DFT results

hybrid DFT (HSE06) gives the point defect V_N in wurtzite gallium(III) nitride (charge 0, spin 1/2, about Cs symmetry, nucleus: Ga with 4 N at 1.94 to 1.96 Å, 6.05 Å from the atom with the most spin, mean of 2 alike) (remark: the isotropic part lacks core polarization) a ⁶⁹Ga principal hyperfine coupling constant (smallest in magnitude) of 25.8 MHz, an intermediate-magnitude principal value of the ⁶⁹Ga hyperfine tensor of 26.0 MHz and a gallium-69 hyperfine parameter along the principal axis of strongest coupling of 32.5 MHz.